DFT results

## gas-phase reaction Zr(NMe2)3(OEt) → ZrH(NMe2)3 + MeCHO
r2SCAN-D4//PBE0-D3(BJ) results
remark: not checked against measurements; the saddle lies below the separated products
activation enthalpy at 298 K (one step): 207.2 kJ/mol